Simulation summary

CaMgHg₂As₂ (space group P1)
functional: r²SCAN
remark: doubtful: the cell and its end members may not have kept one structure
energy of mixing from CaHgAs and MgHgAs in the C2/m structure: 87.36 meV/atom